Calculated properties

Compound, System, Method, Remark, Interlayer binding energy per unit area per interface [meV/Å^2]
AbA–BcB–AbA–CaC–BcB–CaC-stacked 6-layer MoS₂ slab, "stacking written from the bottom layer up, anion sites capitalized", LDA, not checked against measurements; the LDA lacks long-range dispersion, 12.56